First-principles data

[r2SCAN] Rh12Ce4Si (Im-3m): reflectance (450 nm) = 55 %, reflectance (550 nm) = 52 %, reflectance (633 nm) = 48 %, reflectance (650 nm) = 48 %